Relaxed structures from a DFT study of interstitial Cu near the interface of amorphous Al2O3 on amorphous InGa3Zn2O8

They can include metastable forms and reference structures, such as a clean host or a free molecule. Learned potentials proposed many of the starting structures, and made any amorphous part.

A periodic cell (Al52CuGa30In10O158Zn20, net moment 1 μB), relaxed in r2SCAN:
271
Lattice="11 0 0 0 11 0 0 0 25.3497" pbc="T T T"
Ga 8.218 3.55 0.053
O 7.868 9.382 0.199
O 0.29 9.938 0.25
Cu 8.405 6.163 0.354
In 2.455 3.9 0.467
Zn 7.544 0.304 0.745
Zn 3.585 0.681 0.683
O 5.62 7.176 0.717
Ga 9.599 9.148 0.949
Ga 5.514 5.204 0.968
Ga 3.46 7.376 0.983
O 5.804 3.171 1.146
O 3.666 5.486 1.101
O 1.557 7.811 1.204
In 0.195 6.239 1.523
O 8.925 2.852 1.558
O 0.339 0.999 1.745
O 3.03 2.29 1.675
Zn 10.859 2.888 1.73
O 3.32 10.074 1.677
O 9.211 5.464 1.787
Zn 1.441 9.858 1.886
O 8.97 10.616 2.113
O 6.247 0.376 2.19
O 0.945 4.359 2.345
O 9.946 7.968 2.402
Ga 6.039 2.128 2.623
O 5.992 5.473 2.789
O 3.965 7.814 2.757
O 7.243 8.078 3.057
Ga 10.27 0.413 3.195
Zn 8.575 3.941 3.164
Zn 8.529 6.699 3.248
Ga 5.654 7.259 3.304
Ga 3.869 9.838 3.41
Ga 2.853 2.029 3.463
In 7.277 10.08 3.526
O 0.454 9.94 3.626
O 0.947 6.689 3.739
O 4.668 2.564 3.871
O 7.331 2.567 3.851
Zn 4.803 4.592 3.975
Ga 10.863 8.19 4.009
O 2.926 0.342 4.082
Ga 1.331 4.742 4.119
O 10.05 1.948 4.24
Zn 2.814 7.121 4.282
O 5.41 9.767 4.401
O 8.697 5.295 4.513
O 1.817 2.918 4.648
O 3.117 5.232 4.696
O 8.741 10.763 4.878
O 2.936 8.899 4.996
Ga 8.329 1.632 5.13
O 5.173 7.211 5.13
Zn 1.689 10.435 5.173
Ga 5.438 2.456 5.606
O 10.085 8.028 5.63
O 5.885 4.249 5.68
O 0.538 4.713 5.829
Zn 10.698 2.925 5.886
O 6.649 1.135 5.978
Ga 4.601 8.838 5.955
In 7.79 4.975 6.378
Zn 4.797 5.887 6.421
O 8.751 2.876 6.506
In 2.43 3.86 6.62
Zn 10.745 6.33 6.615
In 9.18 9.638 6.686
O 0.602 10.304 6.7
O 4.016 2.407 6.777
O 4.521 10.448 6.966
O 7.13 9.206 7.173
Ga 6.306 10.833 7.282
O 0.934 2.467 7.471
O 1.371 7.048 7.455
O 9.232 5.77 7.583
O 6.314 6.059 7.651
Zn 1.514 0.607 7.795
O 3.673 5.095 7.779
O 4.234 8.049 7.755
Ga 0.889 8.74 7.775
O 8.938 0.279 8.079
Ga 4.464 1.913 8.488
In 8.062 2.199 8.477
O 10.148 8.854 8.475
O 6.152 1.147 8.64
Zn 2.914 6.729 8.713
Ga 3.875 9.792 8.662
In 6.216 7.861 8.768
O 3.165 0.73 8.926
Ga 5.448 4.848 8.936
O 2.053 9.514 8.924
O 7.14 4.012 8.984
Ga 0.375 2.741 9.255
Zn 8.815 5.108 9.322
O 9.645 3.215 9.554
O 5.478 9.691 9.64
O 4.546 3.292 9.694
O 0.275 0.881 9.757
O 1.648 3.966 9.807
Ga 9.621 10.918 9.794
Ga 9.531 7.903 9.912
O 4.872 6.32 9.959
O 7.798 7.35 9.998
Zn 1.923 0.031 10.388
O 10.068 6.24 10.45
Zn 6.316 0.212 10.547
O 8.209 0.975 10.561
O 2.14 6.955 10.623
Ga 3.108 3.354 10.827
O 9.835 9.465 11.002
In 0.801 5.422 11.164
O 3.016 9.818 11.352
O 2.472 1.776 11.549
In 9.133 2.564 11.661
Zn 7.882 6.316 11.735
Ga 4.454 6.38 11.757
Ga 2.216 8.307 11.911
O 5.332 1.03 12.032
O 0.004 3.516 11.97
O 3.525 4.697 12.041
O 8.222 4.449 12.14
O 6.103 6.883 12.416
Zn 3.684 0.196 12.528
O 10.295 1.09 12.84
Ga 1.077 1.578 12.799
Ga 9.872 9.096 12.847
O 3.513 7.472 12.983
O 8.526 7.822 12.993
O 0.658 8.335 13.02
O 0.641 5.641 13.289
Ga 6.183 1.87 13.385
O 1.964 0.089 13.503
Ga 6.756 8.235 13.525
O 8.027 2.117 13.63
O 5.985 3.68 13.663
Al 0.062 4.053 13.678
Zn 4.105 4.141 13.758
Al 7.825 4.082 13.824
O 6.58 10.029 13.761
O 1.286 2.857 14.083
Al 0.724 7.054 14.281
O 9.726 10.02 14.435
Ga 9.456 0.938 14.585
O 9.559 4.033 14.594
O 7.511 5.593 14.791
Al 3.76 7.499 14.812
O 4.22 5.702 15.019
O 5.522 1.359 15.099
O 5.783 7.612 15.081
O 3.376 9.304 15.081
Al 2.012 10.478 15.125
O 2.112 6.792 15.278
O 10.361 7.278 15.341
Al 6.492 10.845 15.291
O 3.309 3.426 15.498
Al 5.893 5.783 15.612
Al 8.796 6.491 15.713
Al 1.474 2.509 15.846
O 8.083 0.364 15.903
O 10.561 1.899 15.906
Al 2.58 5.127 15.883
Al 9.973 8.994 15.938
O 2.314 0.952 16.042
O 0.702 9.66 16.041
Al 4.816 2.693 16.148
O 0.882 4.28 16.14
O 8.29 8.211 16.078
Al 9.878 3.575 16.387
O 5.851 4.119 16.472
O 5.765 9.815 16.5
Al 6.61 8.215 16.709
Al 4.097 9.377 16.711
O 8.158 2.873 16.93
O 9.043 5.187 16.927
O 4.119 7.667 17.01
O 6.733 6.371 17.166
Al 7.377 4.417 17.343
Al 8.051 1.216 17.457
O 4.377 1.943 17.645
O 2.717 5.315 17.628
O 2.957 10.197 17.657
O 1.622 2.527 17.812
Al 1.201 9.623 17.769
Al 2.754 1.024 17.911
Al 2.955 6.993 18.142
O 10.261 9.11 18.105
O 10.374 3.461 18.219
Al 1.247 4.351 18.211
O 1.482 7.957 18.225
O 6.613 0.63 18.307
O 6.924 8.551 18.433
O 9.431 0.812 18.491
O 0.963 0.2 18.597
Al 0 1.806 18.551
O 0.191 5.741 18.563
Al 9.548 5.058 18.946
Al 7.33 6.85 18.901
Al 10.832 7.437 18.941
O 7.593 4.767 19.07
O 9.069 6.866 19.095
Al 5.203 1.558 19.187
Al 6.462 10.083 19.328
Al 9.531 10.239 19.338
O 3.483 0.927 19.662
O 4.84 9.353 19.682
O 3.54 6.828 19.781
O 1.919 4.266 20.032
O 6.036 6.443 20.049
O 6.016 2.927 20.098
O 8.023 10.047 20.211
O 0.523 1.888 20.277
Al 1.055 0.144 20.477
Al 6.22 4.709 20.468
O 5.808 0.477 20.606
Al 4.99 7.817 20.641
O 2.173 9.731 20.58
O 9.868 4.691 20.679
O 0.27 7.49 20.665
Al 3.846 10.46 20.667
Al 3 5.491 20.771
O 10.504 10.321 20.777
Al 1.357 3.064 21.22
Al 6.604 1.849 21.444
O 4.436 4.618 21.362
Al 0.139 5.82 21.528
Al 1.808 8.137 21.523
O 6.348 8.475 21.68
O 8.296 2.309 21.95
O 1.897 6.251 21.917
O 3.672 8.218 21.88
Al 7.668 9.53 21.863
O 7.268 4.871 21.982
Al 8.931 4.149 22.096
O 2.744 2.449 22.204
O 1.098 0.366 22.278
O 0.51 4.011 22.42
O 3.987 10.933 22.47
Al 4.16 3.414 22.631
Al 10.713 10.172 22.587
O 9.159 9.065 22.707
O 7.159 0.039 22.84
O 5.657 2.468 22.82
O 9.905 6.068 22.78
Al 2.558 0.845 23.031
O 0.859 8.789 23.04
Al 8.482 1.237 23.382
Al 6.637 5.743 23.385
O 5.09 6.397 23.423
Al 9.412 7.524 23.525
Al 4.278 7.905 23.469
Al 5.434 10.786 23.511
O 10.01 0.467 23.843
O 9.292 3.802 23.892
Al 0.055 4.063 24.096
O 7.709 7.041 24.136
O 5.437 9.137 24.152
O 4.026 3.478 24.398
O 2.951 8.014 24.614
O 2.144 0.63 24.694
Al 5.631 2.58 24.725
O 7.551 1.851 24.789
O 6.654 4.536 24.75
Al 1.125 8.398 24.8
O 5.143 0.85 24.878
O 10.313 7.731 25.041
O 0.496 2.651 25.088
O 0.911 5.232 25.087
Al 6.626 8.233 25.09
Al 0.43 0.804 25.221

A periodic cell (Al52CuGa30In10O158Zn20, charge +2, net moment 1 μB), relaxed in r2SCAN:
271
Lattice="11 0 0 0 11 0 0 0 25.3497" pbc="T T T"
Ga 8.36 3.876 0.171
O 7.808 9.35 0.158
O 0.293 9.967 0.273
In 2.488 3.873 0.434
Zn 7.242 0.23 0.532
Zn 3.631 0.674 0.657
Ga 9.567 9.197 0.824
O 8.925 5.57 0.923
Ga 5.562 5.147 0.952
O 6.251 7.032 1.002
O 3.725 5.514 1.054
Ga 3.17 7.286 1.057
O 5.751 3.178 1.187
In 10.936 6.169 1.194
O 1.388 7.756 1.261
O 2.992 2.276 1.67
O 3.271 10.098 1.717
O 0.293 1.009 1.791
Zn 10.777 2.887 1.849
O 8.855 3.132 1.788
Cu 8.056 6.961 1.822
Zn 1.399 9.845 1.922
O 8.953 10.532 2.119
O 6.211 0.386 2.176
O 9.778 7.799 2.213
O 0.76 4.497 2.348
Ga 6.045 2.134 2.63
O 3.948 7.756 2.712
O 5.961 5.333 2.849
Ga 10.23 0.341 3.2
Ga 5.629 7.162 3.163
O 7.291 8.008 3.25
Zn 8.203 4.211 3.254
Ga 2.799 1.994 3.445
Ga 3.86 9.898 3.431
In 7.27 10.106 3.441
O 0.323 9.773 3.613
O 4.623 2.482 3.875
O 7.261 2.567 3.943
Ga 10.562 8.052 3.887
Zn 4.71 4.509 4.006
O 0.826 6.737 3.969
O 2.78 0.315 4.102
Ga 1.238 4.816 4.111
O 10.07 1.831 4.302
Zn 2.682 7.175 4.274
O 5.423 9.81 4.363
O 1.814 2.993 4.581
O 3.087 5.314 4.691
O 8.384 5.387 4.701
O 8.664 10.737 4.886
Zn 7.793 7.181 5.005
O 3.032 8.885 4.989
Ga 8.316 1.602 5.139
O 5.523 7.233 5.128
Zn 1.593 10.267 5.13
O 9.568 7.975 5.442
Ga 5.404 2.376 5.599
O 5.776 4.183 5.737
O 0.492 4.639 5.849
Zn 10.723 2.825 5.877
Ga 4.711 8.835 5.931
O 6.655 1.126 6.06
Zn 4.761 5.922 6.351
O 8.792 2.766 6.564
In 2.418 3.815 6.577
In 7.685 4.712 6.602
O 0.477 10.19 6.644
Zn 10.708 6.207 6.699
In 9.172 9.672 6.703
O 3.965 2.344 6.763
O 4.54 10.429 6.943
O 7.097 9.149 7.105
O 1.351 7.013 7.335
Ga 6.308 10.799 7.339
O 0.949 2.382 7.463
O 9.157 5.751 7.6
O 6.24 6.065 7.635
O 3.631 5.095 7.717
O 4.208 8.029 7.723
Zn 1.452 0.49 7.805
Ga 0.848 8.664 7.776
O 8.896 0.188 8.177
O 10.1 8.673 8.378
Ga 4.446 1.892 8.474
In 8.061 2.127 8.546
Ga 3.855 9.784 8.625
O 6.134 1.131 8.679
Zn 2.877 6.693 8.693
O 7.114 3.986 8.767
In 6.176 7.824 8.793
O 2.001 9.572 8.809
O 3.172 0.694 8.907
Ga 5.373 4.841 8.878
Ga 0.377 2.721 9.236
Zn 8.826 5.091 9.369
O 9.647 3.205 9.565
O 5.493 9.692 9.575
O 0.266 0.863 9.739
O 4.522 3.296 9.653
O 1.623 3.959 9.798
Ga 9.5 7.878 9.904
Ga 9.6 10.956 9.907
O 4.84 6.296 9.951
O 7.775 7.309 9.983
Zn 1.951 0.069 10.393
O 10.049 6.228 10.47
O 2.044 6.961 10.537
Zn 6.279 0.207 10.567
O 8.193 1.023 10.599
Ga 3.093 3.354 10.819
O 9.832 9.444 10.97
In 0.772 5.395 11.21
O 3.032 9.78 11.262
O 2.465 1.756 11.49
In 9.187 2.599 11.727
Zn 7.897 6.33 11.766
Ga 4.49 6.357 11.771
Ga 2.207 8.283 11.852
O 5.319 1.018 12.037
O 3.541 4.686 12.025
O 0.027 3.541 12.067
O 8.181 4.448 12.096
O 6.117 6.918 12.402
Zn 3.703 0.122 12.522
O 10.31 1.032 12.787
Ga 1.086 1.544 12.767
O 3.507 7.469 12.932
Ga 9.894 9.107 12.85
O 8.534 7.851 12.969
O 0.664 8.34 12.976
O 0.71 5.66 13.298
Ga 6.198 1.863 13.382
O 1.986 0.037 13.454
Ga 6.774 8.26 13.537
O 8.047 2.113 13.613
O 5.996 3.676 13.641
Zn 4.114 4.127 13.756
Al 7.833 4.103 13.811
O 6.596 10.057 13.753
Al 0.197 4.079 13.861
O 1.405 2.782 14.022
Al 0.75 7.087 14.273
O 9.745 10.028 14.437
Ga 9.473 0.939 14.578
O 9.552 4.039 14.565
O 7.519 5.62 14.773
Al 3.782 7.52 14.775
O 4.234 5.721 14.979
O 5.544 1.373 15.097
O 5.796 7.635 15.073
O 3.429 9.322 15.055
Al 2.051 10.481 15.104
O 2.142 6.852 15.27
O 10.377 7.297 15.321
Al 6.514 10.861 15.296
O 3.337 3.45 15.504
Al 5.901 5.81 15.61
Al 8.814 6.507 15.7
Al 1.546 2.526 15.798
O 0.869 4.319 15.821
Al 2.575 5.164 15.84
O 8.104 0.387 15.903
O 10.586 1.921 15.861
O 2.354 0.957 16.017
Al 10 9.007 15.953
O 0.743 9.66 16.016
Al 4.848 2.716 16.146
O 8.309 8.225 16.069
Al 9.871 3.585 16.358
O 5.875 4.147 16.46
O 5.798 9.83 16.506
Al 6.638 8.233 16.722
Al 4.131 9.377 16.7
O 8.176 2.899 16.944
O 9.066 5.208 16.919
O 4.149 7.671 17.015
O 6.749 6.393 17.171
Al 7.391 4.451 17.348
Al 8.072 1.237 17.46
O 4.412 1.969 17.644
O 2.679 5.326 17.59
O 3.002 10.212 17.643
O 1.66 2.594 17.74
Al 1.244 9.641 17.744
Al 2.791 1.042 17.884
Al 2.98 6.998 18.144
O 10.291 9.138 18.079
O 10.436 3.496 18.171
O 1.515 7.981 18.235
O 6.642 0.665 18.331
Al 1.325 4.355 18.346
O 6.959 8.577 18.446
O 9.47 0.835 18.471
Al 0.036 1.824 18.503
O 1.022 0.233 18.552
O 0.252 5.748 18.61
Al 9.584 5.08 18.927
Al 7.366 6.876 18.912
Al 10.869 7.463 18.942
O 7.608 4.809 19.077
O 9.113 6.888 19.067
Al 5.231 1.609 19.198
Al 6.493 10.11 19.342
Al 9.557 10.262 19.328
O 3.499 0.976 19.656
O 4.868 9.383 19.703
O 3.591 6.822 19.777
O 6.015 2.979 20.14
O 2.041 4.257 20.068
O 6.11 6.511 20.128
O 0.596 1.922 20.213
O 8.056 10.081 20.227
Al 1.117 0.172 20.442
Al 6.28 4.756 20.509
O 5.814 0.517 20.627
O 2.249 9.762 20.609
O 9.895 4.712 20.658
O 0.287 7.531 20.672
Al 5.025 7.871 20.678
O 10.564 10.351 20.74
Al 3.912 10.537 20.666
Al 3.059 5.532 20.833
Al 1.428 3.038 21.227
Al 6.657 1.876 21.467
O 4.505 4.731 21.516
Al 0.158 5.838 21.496
Al 1.83 8.168 21.528
O 6.31 8.629 21.765
O 1.89 6.262 21.921
O 3.695 8.12 21.943
Al 7.715 9.596 21.899
O 8.339 2.361 21.954
O 7.295 4.899 22.028
Al 8.987 4.212 22.12
O 1.117 0.444 22.248
O 2.816 2.454 22.223
O 0.531 3.959 22.393
O 4.016 10.928 22.5
Al 10.74 10.227 22.558
Al 4.224 3.411 22.669
O 9.227 9.092 22.686
O 9.944 6.017 22.775
O 7.22 0.106 22.89
O 5.715 2.474 22.851
Al 2.581 0.847 23.034
O 0.93 8.879 23.027
Al 6.696 5.765 23.45
Al 8.554 1.4 23.463
Al 9.399 7.494 23.475
Al 5.488 10.786 23.505
Al 4.245 7.981 23.57
O 10.059 0.521 23.869
O 9.339 3.747 23.911
O 5.251 6.609 23.873
O 7.751 7.097 23.944
Al 0.1 4.013 24.062
O 5.388 9.188 24.289
O 4.096 3.483 24.432
O 2.161 0.646 24.702
Al 5.781 2.626 24.744
O 2.895 8.035 24.706
O 6.684 4.524 24.78
Al 1.084 8.459 24.775
O 5.264 0.852 24.918
O 7.625 1.956 24.892
O 10.349 7.776 24.948
Al 6.643 8.088 24.928
O 1.009 5.21 24.988
Al 0.438 0.838 25.241
O 0.513 2.675 25.168

A periodic cell (Al52CuGa30In10O158Zn20, charge +1), relaxed in r2SCAN:
271
Lattice="11 0 0 0 11 0 0 0 25.3497" pbc="T T T"
Ga 8.383 3.836 0.092
O 7.879 9.396 0.201
In 2.463 3.915 0.345
O 0.329 10.05 0.263
Zn 7.402 0.29 0.633
Zn 3.625 0.784 0.663
O 9.119 5.475 0.705
Ga 5.562 5.176 0.946
O 6.062 7.096 0.933
Ga 9.621 9.199 0.914
Ga 3.249 7.314 1.026
O 3.715 5.512 1.06
O 5.75 3.17 1.181
O 1.467 7.849 1.246
In 10.992 6.268 1.259
O 0.28 1.144 1.715
O 2.962 2.37 1.662
O 8.811 3.041 1.715
Zn 10.765 3.025 1.7
O 3.327 10.204 1.713
Cu 8.05 6.57 1.785
Zn 1.468 9.921 1.861
O 8.969 10.595 2.147
O 6.253 0.371 2.197
O 9.899 7.89 2.31
O 0.692 4.564 2.387
Ga 6.042 2.123 2.626
O 3.967 7.834 2.682
O 5.965 5.372 2.842
Ga 10.278 0.466 3.123
Zn 8.273 4.088 3.211
Ga 5.635 7.199 3.172
O 7.319 7.946 3.25
Ga 2.79 2.062 3.433
Ga 3.873 9.929 3.43
In 7.291 10.05 3.468
O 0.424 9.956 3.58
O 4.625 2.527 3.861
O 1 6.79 3.939
Ga 10.854 8.197 3.868
O 7.245 2.533 3.961
Zn 4.721 4.542 3.983
O 2.867 0.398 4.118
Ga 1.239 4.854 4.118
O 10.028 1.827 4.333
Zn 2.875 7.157 4.306
Zn 8.449 6.986 4.435
O 5.431 9.794 4.383
O 1.739 2.98 4.582
O 3.078 5.229 4.718
O 8.589 5.172 4.704
O 2.961 8.962 4.971
O 8.609 10.698 4.961
O 5.119 7.218 5.061
Zn 1.634 10.423 5.15
Ga 8.306 1.573 5.173
O 9.819 7.979 5.418
Ga 5.423 2.415 5.576
O 5.813 4.219 5.72
Zn 10.698 2.889 5.859
O 0.498 4.688 5.86
Ga 4.617 8.85 5.932
O 6.639 1.155 6.097
Zn 4.753 5.898 6.373
O 8.78 2.779 6.577
In 2.42 3.832 6.551
In 7.69 4.77 6.6
Zn 10.727 6.261 6.699
In 9.142 9.62 6.708
O 0.507 10.23 6.652
O 3.986 2.378 6.753
O 4.511 10.438 6.964
O 7.089 9.169 7.192
Ga 6.284 10.806 7.331
O 1.37 7.034 7.376
O 0.938 2.418 7.464
O 9.169 5.784 7.604
O 6.23 6.079 7.645
Zn 1.444 0.531 7.808
O 3.63 5.082 7.751
O 4.181 8.051 7.759
Ga 0.871 8.7 7.758
O 8.915 0.194 8.172
O 10.113 8.667 8.362
Ga 4.44 1.904 8.463
In 8.047 2.126 8.528
O 6.118 1.123 8.696
Zn 2.881 6.699 8.708
Ga 3.839 9.79 8.654
O 7.11 3.996 8.774
In 6.164 7.845 8.793
O 3.15 0.722 8.909
Ga 5.367 4.845 8.889
O 1.988 9.579 8.858
Ga 0.363 2.735 9.232
Zn 8.825 5.088 9.357
O 9.632 3.209 9.57
O 5.45 9.686 9.634
O 4.525 3.288 9.672
O 0.255 0.884 9.76
O 1.614 3.956 9.824
Ga 9.496 7.876 9.883
Ga 9.593 10.963 9.9
O 4.837 6.297 9.967
O 7.766 7.325 9.989
Zn 1.934 0.069 10.396
O 10.04 6.23 10.474
Zn 6.261 0.21 10.573
O 8.18 1.02 10.604
O 2.056 6.948 10.572
Ga 3.089 3.344 10.826
O 9.828 9.443 10.96
In 0.762 5.393 11.216
O 3.007 9.79 11.296
O 2.461 1.752 11.517
In 9.167 2.595 11.721
Zn 7.881 6.328 11.753
Ga 4.469 6.356 11.779
Ga 2.2 8.283 11.873
O 3.531 4.677 12.038
O 5.306 1.013 12.058
O 0.003 3.538 12.075
O 8.163 4.444 12.108
O 6.102 6.901 12.417
Zn 3.68 0.131 12.542
O 10.291 1.032 12.797
Ga 1.069 1.537 12.778
Ga 9.877 9.099 12.837
O 3.498 7.465 12.957
O 8.519 7.843 12.971
O 0.646 8.332 12.985
O 0.696 5.647 13.308
Ga 6.185 1.853 13.4
O 1.96 0.035 13.481
Ga 6.758 8.245 13.544
O 8.032 2.105 13.624
O 5.982 3.665 13.664
Zn 4.1 4.12 13.766
Al 7.817 4.095 13.819
O 6.58 10.041 13.772
Al 0.168 4.068 13.859
O 1.378 2.778 14.036
Al 0.733 7.076 14.276
O 9.725 10.019 14.428
Ga 9.453 0.933 14.581
O 9.533 4.035 14.577
O 7.501 5.607 14.786
Al 3.766 7.51 14.804
O 4.217 5.707 14.998
O 5.53 1.359 15.114
O 5.787 7.618 15.089
O 3.406 9.314 15.072
Al 2.025 10.468 15.127
O 2.119 6.836 15.278
O 10.357 7.283 15.32
Al 6.496 10.845 15.312
O 3.315 3.437 15.512
Al 5.886 5.792 15.625
Al 8.8 6.489 15.711
Al 1.51 2.512 15.811
O 0.84 4.305 15.849
Al 2.551 5.147 15.845
O 8.091 0.366 15.914
O 10.565 1.914 15.869
Al 9.977 8.993 15.934
O 2.322 0.947 16.032
O 0.706 9.649 16.037
O 8.297 8.212 16.08
Al 4.824 2.702 16.158
Al 9.857 3.579 16.374
O 5.856 4.129 16.482
O 5.778 9.81 16.519
Al 6.627 8.217 16.733
Al 4.109 9.366 16.72
O 8.162 2.878 16.944
O 9.052 5.195 16.928
O 4.116 7.653 17.001
O 6.739 6.374 17.184
Al 7.384 4.428 17.359
Al 8.054 1.218 17.473
O 4.378 1.938 17.644
O 2.65 5.317 17.591
O 2.955 10.19 17.642
O 1.628 2.582 17.753
Al 1.2 9.62 17.773
Al 2.753 1.019 17.897
Al 2.952 6.987 18.139
O 10.281 9.125 18.13
O 10.404 3.486 18.207
O 6.625 0.632 18.337
O 1.484 7.957 18.252
Al 1.302 4.345 18.353
O 9.454 0.832 18.486
Al 0.017 1.82 18.535
O 6.954 8.554 18.455
O 0.996 0.229 18.571
O 0.225 5.726 18.66
Al 7.349 6.854 18.924
Al 9.56 5.062 18.985
Al 10.846 7.444 18.994
O 7.608 4.759 19.09
O 9.089 6.864 19.099
Al 5.198 1.558 19.188
Al 6.477 10.071 19.368
Al 9.553 10.266 19.355
O 3.467 0.935 19.66
O 4.832 9.35 19.654
O 3.589 6.809 19.755
O 2.042 4.242 20.048
O 6.002 2.912 20.123
O 6.077 6.456 20.094
O 0.581 1.927 20.244
O 8.052 10.087 20.236
Al 1.116 0.171 20.464
Al 6.224 4.707 20.497
O 5.761 0.448 20.614
Al 5.013 7.84 20.641
O 2.219 9.741 20.599
O 0.258 7.502 20.724
Al 3.897 10.482 20.679
O 9.84 4.734 20.754
Al 3.063 5.514 20.802
O 10.555 10.36 20.768
Al 1.453 3.041 21.236
O 4.496 4.665 21.427
Al 6.596 1.788 21.453
Al 1.834 8.161 21.546
Al 0.195 5.81 21.578
O 6.345 8.576 21.655
O 8.299 2.238 21.862
O 1.948 6.287 21.903
O 3.715 8.177 21.911
Al 7.724 9.546 21.899
Al 8.847 3.992 22.021
O 7.264 4.847 22.005
O 2.848 2.437 22.189
O 1.138 0.429 22.262
O 0.644 4.045 22.385
O 4.021 10.909 22.519
Al 10.747 10.214 22.58
Al 4.237 3.411 22.652
O 9.236 9.054 22.702
O 5.723 2.462 22.839
O 7.196 0.066 22.872
Al 2.603 0.861 23.034
O 10.204 6.033 23.033
O 0.945 8.881 23.044
Al 8.531 1.348 23.427
Al 6.695 5.753 23.434
Al 4.29 7.913 23.525
Al 5.481 10.756 23.549
O 5.148 6.433 23.645
Al 9.432 7.488 23.571
O 10.053 0.528 23.834
O 9.295 3.695 23.761
O 7.736 7.104 23.949
Al 0.001 4.322 23.986
O 5.466 9.114 24.226
O 4.1 3.477 24.408
O 2.156 0.782 24.701
Al 5.772 2.618 24.744
O 2.951 8.057 24.675
O 6.694 4.52 24.776
Al 1.127 8.5 24.796
O 5.247 0.854 24.918
O 7.626 1.933 24.853
O 1.056 5.331 25.015
O 10.368 7.857 25.022
Al 6.734 8.149 25.025
O 0.435 2.832 25.078
Al 0.423 0.953 25.19
